With ωB97M-V//ωB97X-D3(BJ), we obtain for the gas-phase reaction GaH(PH3)⁻ → Ga(PH3)⁻ + H (remark: not checked against measurements) a dissociation energy at 0 K of 2.69 eV.
Calculations on the gas-phase dissociation B(CH2Ph)Cl2⁺ → B(CH2Ph)Cl⁺ (rearranged) + Cl with ωB97M-V//ωB97X-D3(BJ) (remark: not checked against measurements) yield a dissociation energy at 0 K of 2.77 eV.
Calculations on the gas-phase dissociation SiCl3I⁺ → SiCl2I⁺ + Cl with ωB97M-V//ωB97X-D3(BJ) (remark: not checked against measurements) yield a dissociation energy at 0 K of 2.43 eV.
With ωB97M-V//ωB97X-D3(BJ), we obtain for the gas-phase dissociation VOCl⁺ → VO⁺ + Cl (remark: not checked against measurements) a dissociation energy at 0 K of 2.82 eV.
Calculations on the gas-phase dissociation MgCl(NMe2)⁻ → MgCl⁻ + NMe2 with ωB97M-V//ωB97X-D3(BJ) (remark: not checked against measurements) yield a dissociation energy at 0 K of 1.91 eV.
Calculations on the gas-phase dissociation POBr⁺ → PO⁺ + Br with ωB97M-V//ωB97X-D3(BJ) (remark: not checked against measurements) yield a dissociation energy at 0 K of 0.67 eV.
Calculations on the gas-phase release of a singly charged chlorine cation from GeCl(NH2)3⁺ to form Ge(NH2)3 with ωB97M-V//ωB97X-D3(BJ) (remark: not checked against measurements) yield a dissociation energy at 0 K of 8.22 eV.
With ωB97M-V//ωB97X-D3(BJ), we obtain for the gas-phase dissociation HfMe(OMe)⁺ → Hf(OMe)⁺ + CH3 (remark: not checked against measurements) a dissociation energy at 0 K of 2.77 eV.
Calculations on the gas-phase dissociation Nb(NtBu)F2⁺ → Nb(NtBu)F + F⁺ with ωB97M-V//ωB97X-D3(BJ) (remark: not checked against measurements) yield a dissociation energy at 0 K of 16.21 eV.
Calculations on the gas-phase dissociation SnH3(SMe)⁻ → SnH2(SMe)⁻ + H with ωB97M-V//ωB97X-D3(BJ) (remark: not checked against measurements) yield a dissociation energy at 0 K of 1.02 eV.
With ωB97M-V//ωB97X-D3(BJ), we obtain for the reaction SiF(NH3)⁺(g) → SiF(g) + NH3⁺(g) (remark: not checked against measurements) a dissociation energy at 0 K of 5.08 eV.
With ωB97M-V//ωB97X-D3(BJ), we obtain for the gas-phase reaction SnF2Br⁻ → SnFBr⁻ + F (remark: not checked against measurements) a dissociation energy at 0 K of 5.48 eV.
Calculations on the gas-phase dissociation InMe(OiPr)⁺ → In(OiPr)⁺ + CH3 with ωB97M-V//ωB97X-D3(BJ) (remark: not checked against measurements) yield a dissociation energy at 0 K of 2.51 eV.
With ωB97M-V//ωB97X-D3(BJ), we obtain for the gas-phase dissociation CBrI3⁺ (rearranged) → CI3 + Br⁺ (remark: not checked against measurements) a dissociation energy at 0 K of 4.79 eV.
Calculations on the breakup of the free negative ion NiI2⁻ into NiI and I⁻ fragments with ωB97M-V//ωB97X-D3(BJ) (remark: not checked against measurements) yield a dissociation energy at 0 K of 2.74 eV.
With ωB97M-V//ωB97X-D3(BJ), we obtain for the gas-phase dissociation InCl3(NMe3)⁻ → InCl3⁻ + NMe3 (remark: not checked against measurements) a dissociation energy at 0 K of 0.47 eV.